First-principles data

DFT (PBEsol) gives LiCaSnNbO6 (F-43m, #216) (remark: doubtful) a harmonic average of the effective mass of holes over crystal directions of 1.374 mₑ.

DFT (PBEsol) predicts that HScO2 (Pa-3, #205) has a harmonic average of the effective mass of holes over crystal directions of 0.922 mₑ.

DFT (PBEsol) gives Ba2GeTe3 (P-3m1) (remark: doubtful) a harmonic average of the effective mass of holes over crystal directions of 1.313 mₑ.

DFT (PBE) gives InGaO3 (Cm, #8) (+2% uniaxial strain along [010], other dimensions held) a harmonic average of the effective mass of holes over crystal directions of 2.250 mₑ.

DFT-LDA gives ZnSiO3 (R32, #155) (+1.2% uniaxial strain along [0001]) (remark: doubtful) a harmonic average of the effective mass of holes over crystal directions of 1.254 mₑ.

DFT (PBE) gives NaLaZr2O6 (P4/mmm, #123) (remark: doubtful) a harmonic average of the effective mass of holes over crystal directions of 1.472 mₑ.

DFT (PBEsol) gives InGa4P5 (I-4m2) (on the lattice of InGa4As5) a harmonic average of the effective mass of holes over crystal directions of 0.111 mₑ.

DFT (PBEsol) gives MgAl2HfO6 (P-3m1, #164) (remark: doubtful) a harmonic average of the effective mass of holes over crystal directions of 1.744 mₑ.

mBJ gives rock-salt LiCl (at 6 GPa) (remark: doubtful) a harmonic average of the effective mass of holes over crystal directions of 1.259 mₑ.

DFT (r2SCAN) predicts that Cs5Sr2Bi3 (I4/mmm) (remark: doubtful: the gap is so narrow that the bands may be inverted) has a harmonic average of the effective mass of holes over crystal directions of 0.572 mₑ.

DFT (PBEsol) gives Mg4GeSiO8 (P3m1, #156) (+2.25% biaxial strain in the (10-10) plane, other dimensions held) a harmonic average of the effective mass of holes over crystal directions of 3.760 mₑ and a mean biaxial stress (tension positive) of 6.348 GPa.

DFT (PBEsol) predicts that Na2PtO2 (Immm, #71) (+1.2% biaxial strain in the (001) plane) (remark: doubtful) has a harmonic average of the effective mass of holes over crystal directions of 2.376 mₑ.

vdW-DF2 gives BaSrHfZrO6 (Pmmm, #47) (remark: doubtful) a harmonic average of the effective mass of holes over crystal directions of 1.328 mₑ.

revPBE gives Mg3CdZn2Te6 (P3m1, #156) a harmonic average of the effective mass of holes over crystal directions of 0.363 mₑ.

DFT (PBE) gives Tl3TaSe4 (I-43m, #217) (remark: doubtful) a harmonic average of the effective mass of holes over crystal directions of 1.044 mₑ.

DFT (PBE) gives Al3GaN4 (P3m1, #156) (+3% shear strain between [1-100] and [0001]) a harmonic average of the effective mass of holes over crystal directions of 0.816 mₑ, an E_strain of 3.182 meV/atom and a shear component of the stress tensor of 3.114 GPa.

rev-vdW-DF2 gives Li2ClI (Amm2) (remark: doubtful) a harmonic average of the effective mass of holes over crystal directions of 0.577 mₑ.

rev-vdW-DF2 gives ScGe2SbTe5 (P3m1, #156) (-3% biaxial strain in the (0001) plane) (remark: doubtful: the gap is so narrow that the bands may be inverted) a harmonic average of the effective mass of holes over crystal directions of 0.124 mₑ.

DFT (r2SCAN) predicts that HfSi2N4 (Imma, #74) (on the lattice of GeSi2N4) has a harmonic average of the effective mass of holes over crystal directions of 0.622 mₑ.

PBE+D3(BJ) gives PbFCl-type BaFI (-2.25% uniaxial strain along [110]) (remark: doubtful: it relaxed to a cell whose proportions differ from the given one's by over 8%) a harmonic average of the effective mass of holes over crystal directions of 0.906 mₑ, an E_strain of 2.320 meV/atom and a uniaxial stress (tension positive) of -1.140 GPa.

DFT (PBEsol) gives HfPtSi (F-43m, #216) a harmonic average of the effective mass of holes over crystal directions of 0.437 mₑ, a Voigt–Reuss–Hill shear modulus of 71.41 GPa, a polycrystalline Young's modulus (Hill) of 188.8 GPa, an elastic stiffness constant C11 of 248.4 GPa and an elastic stiffness constant C12 of 141.6 GPa.

DFT-LDA gives Zr3SiO8 (P4/mmm, #123) a harmonic average of the effective mass of holes over crystal directions of 1.093 mₑ.

DFT-LDA gives In2ScGa2AlN6 (Cm) (-0.5% uniaxial strain along [001]) a harmonic average of the effective mass of holes over crystal directions of 1.157 mₑ.

RPBE predicts that InSi2VO8 (I-4m2, #119) has a harmonic average of the effective mass of holes over crystal directions of 2.405 mₑ.